First-principles data

We ran DD-PBE0 on HSE06 geometries on substitutional N on the O site neighboring a H interstitial in α-Al₂O₃ (space group R-3c) (charge -1, spin 1/2, about C1 symmetry, nucleus: Al with 6 O at 1.88 to 1.97 Å and 1 H at 1.93 Å, 1.93 Å from the atom with the most spin) (remark: this charge is never the stable one) and found that its ²⁷Al C_Q is 0.91 MHz and its local spin population from Voronoi analysis is 0.004 electrons.